Simulation summary

HSE12s predicts that ordered Cs$_{0.5}$Rb$_{0.5}$InBr$_{2}$ [No. 5] (remark: doubtful: it includes the strain energy of another functional's geometry) has a mixing enthalpy with respect to C2/c CsInBr$_{2}$ and C2/c RbInBr$_{2}$ of 2.751 meV atom⁻¹.